Compound  System  Functional  Remark  Shortest Al–N bond [Å]  max. Al-N bond distance [Å]  Surface–adsorbate Al–Cl bond length [Å]
bare AlN(10-10)  surface Al atom (bonded to 3 N, and to Cl of the adsorbate; level with the adsorbate-free surface's top heavy atom) beside intact adsorbed SiHCl3, coverage 1.08 per nm²  r2SCAN+rVV10  partly dissociated, with a bond stretched by over 18%; at best metastable, as a reacted form is lower  1.80  1.89  2.26